Computed values

Crystal; Space group; System; experiment; Method; Remark; Result
kesterite-type Cu2S4SnZn; -; Li(Zn) defect; -; HSE06; -; "charge-state transition level (0/-1) referenced to the VBM 0.06 eV; charge-state transition level (0/-1) under the CBM 1.25 eV"
orthorhombic MgN4Ta2 (001); Cmcm; terminated by half a layer of MgN, with N beneath, from the bulk band edges; -; HSE06; -; EA 5.11 eV
Al0.5In0.5N; P63mc; substitutionally disordered alloy; In0.5Al0.5N (alloy, wurtzite, P63mc): optical gap = 2.56 eV (film, sputtered on sapphire, degenerate n-type 10^20-10^21 cm-3, Burstein-Moss shifted); HSE06; -; "calculated SOC-corrected band gap 2.46 eV; calculated band-gap bowing 2.71 eV"
rhombohedral C3N6Y2; R-3c; N(i) defect; -; HSE06; -; "charge-state transition level (+1/-1) referenced to the VBM 2.81 eV; charge-state transition level (+1/-1) under the CBM 2.42 eV; charge-state transition level (-1/-3) referenced to the VBM 5.06 eV; charge-state transition level (-1/-3) under the CBM 0.16 eV"
cubic Ga2RhRu (100); Fm-3m; terminated by half a layer of Ga, with RuRh beneath; -; r²SCAN; -; change in distance of the outermost Ga atoms from the slab midplane on relaxation -0.23 Å
tetragonal Se5SnSr4 (110); I4; terminated by half a layer of SnSe, with SrSe beneath, from the bulk band edges; -; HSE06; -; EA 2.43 eV
cubic HfIrMgRh (110); F-43m; HfIrMgRh-terminated, with HfIrMgRh beneath; -; r²SCAN; -; "change in distance of the outermost Mg atoms from the slab midplane on relaxation 0.32 Å; change in distance of the outermost Hf atoms from the slab midplane on relaxation -0.07 Å; change in distance of the outermost Rh atoms from the slab midplane on relaxation -0.11 Å; change in distance of the outermost Ir atoms from the slab midplane on relaxation -0.11 Å"
orthorhombic C2H7N4NaO2 (011); Pnma; H-terminated, with H3N beneath; -; r2SCAN+rVV10; -; change in distance of the outermost H atoms from the slab midplane on relaxation -0.04 Å
orthorhombic KRbS; Pnma; V(S) defect; -; r2SCAN+rVV10 with HSE06 band edges; further charges may be stable; photoluminescence linewidth at 300 K for recombination of a conduction-band electron with the defect in charge state +2 0.39 eV
Pr2O2Te; I4/mmm; O on Te's site; -; HSE06; 4f levels left out; "charge-state transition level (+2/0) referenced to the VBM 0.62 eV; charge-state transition level (+2/0) under the CBM 1.74 eV"
Hf2ON2; P1; N vacancy, site 1a at 0.98 0.2 0.92; -; r2SCAN with HSE06 band edges; further charges may be stable; "charge-state transition level (+3/+2) referenced to the VBM 1.24 eV; charge-state transition level (+3/+2) under the CBM 1.92 eV; charge-state transition level (+2/+1) referenced to the VBM 1.86 eV; charge-state transition level (+2/+1) under the CBM 1.31 eV"
Cu3VAsO8; P-1; substitutionally disordered alloy; -; r²SCAN; -; "mean abs. μ_spin in Cu spheres 0.67 μ_B; mean abs. μ_spin in O spheres 0.05 μ_B"
novgorodovaite (Ca2(C2O4)Cl2·2H2O); -; (110) face, Ca-terminated, with OH beneath, from the bulk band edges; -; r²SCAN; -; EA 2.52 eV
Ca2GaRuO6; P21/c; (10-1) surface, ending in half a plane of O over half a plane of O and O; -; r²SCAN; -; "energy of occupied surface states above the valence band maximum 0.76 eV; mean of the two principal surface stresses (tension positive) 1.2 N/m"
hexagonal CoSn; P6/mmm; Al as a dilute alloying solute; -; r²SCAN; "it replaces Sn; with a chemical potential of 0.0 eV for the replaced atom"; enthalpy of dissolution of the solute from its elemental form -0.69 eV
tetragonal Cu2LaSi2 (001); I4/mmm; terminated by half a layer of La, with Si beneath; -; r²SCAN; -; change in distance of the outermost La atoms from the slab midplane on relaxation -0.30 Å